First-principles data

crystal & case & functional & remark & result \\
\hline
surface reaction SiCl$_2$I(a) → SiClI(a) + Cl(a) on the Si termination of HfSi(210) (unit cell axes b < c < a) & - & r²SCAN+rVV10//rev-vdW-DF2 & the same calculation in rev-vdW-DF2 missed its lab check & E$_{TS}$ − E$_{IS}$, with the adsorbed reactant as initial state 0.15 eV \\
the reaction Ti(CH3CH(CH3)O)4* → Ti(CH3CH(CH3)O)3* + CH3CH(CH3)O* on Si-terminated C54-TiSi2(111) & - & RPBE//rev-vdW-DF2 & the reactant is unbound in this method, so this means little & E$_{TS}$ − E$_{IS}$, with the adsorbed reactant as initial state 1.03 eV \\
splitting of chemisorbed SiH$_3$I into adsorbed SiH$_2$I and a hydrogen adatom on Si-terminated Mo$_3$Si(110) & - & optB88-vdW//rev-vdW-DF2 & the same calculation in rev-vdW-DF2 missed its lab check; it probably has a faster way to split; the top lies below the separated reactants or products & E$_{TS}$ − E$_{IS}$, with the adsorbed reactant as initial state 0.14 eV; transition-state energy referenced to the vapor-phase reactant -1.44 eV \\
the reaction CH3C(CH3)OH* → CH3C(CH3)O* + H* on Mo(110) & - & r²SCAN+rVV10//rev-vdW-DF2 & the same calculation in rev-vdW-DF2 missed its lab check & E$_{TS}$ − E$_{IS}$, with the adsorbed reactant as initial state 0.59 eV \\
CH$_2$CHC* -> CHCHC* + H* on δ-Ni$_2$Si(100) with Ni termination, in the b < a < c setting & - & RPBE//rev-vdW-DF2 & - & E$_{TS}$ − E$_{IS}$, with the adsorbed reactant as initial state 1.00 eV \\
reaction Ni(CH3C(CH2)CH3)Cl* → NiCl* + CH3C(CH2)CH3* on Al/Ni-terminated NiAl(110) & - & optB88-vdW//rev-vdW-DF2 & the same calculation in rev-vdW-DF2 missed its lab check; only an estimate, as no saddle converged & E$_{TS}$ − E$_{IS}$, with the adsorbed reactant as initial state 1.37 eV \\
reaction cyclo[C(CH2CH3)CH2CH2CHCH]* → EtCpH* + H* on Ru(0001) & EtCpH: 1-ethylcyclopentadiene & optB88-vdW//rev-vdW-DF2 & the same calculation in rev-vdW-DF2 missed its lab check & E$_{TS}$ − E$_{IS}$, with the adsorbed reactant as initial state 0.47 eV \\
the reaction Al(CH3CH(CH2)CH3)2F* → Al(CH3CH(CH2)CH3)F* + CH3CH(CH2)CH3* on Al-terminated Al3Ta(110) & - & rev-vdW-DF2 & this method missed its lab check & E$_{TS}$ − E$_{IS}$, with the adsorbed reactant as initial state 0.56 eV; transition-state energy referenced to the vapor-phase reactant -1.36 eV \\